With r2SCAN, we obtain for Si-doped Σ5 (210)[001] symmetric tilt grain boundary in fcc Cu (1.17 solute atoms/nm²) (remark: this method missed its lab check) a segregation energy from its most stable site in bulk Cu (negative if bound) (most stable site) of -0.38 eV.